DFT results

Calculations on AgSbO3 (Fd-3m) (element: Ag, temperature: 600, vacancies: 4) with PET-MAD corrected by r2SCAN, by classical dynamics (remark: an upper limit) yield a log₁₀ of the silver self-diffusion coefficient (or its upper limit) from molecular dynamics with a DFT-corrected interatomic potential at 600 K with 4% of Ag sites vacant of -8.04 cm²/s and a base-10 logarithm of the silver ion conductivity (or its upper limit) at 600 K with 4% vacancies on the silver sublattice from molecular dynamics using a DFT-corrected interatomic potential of -3.26 S/cm.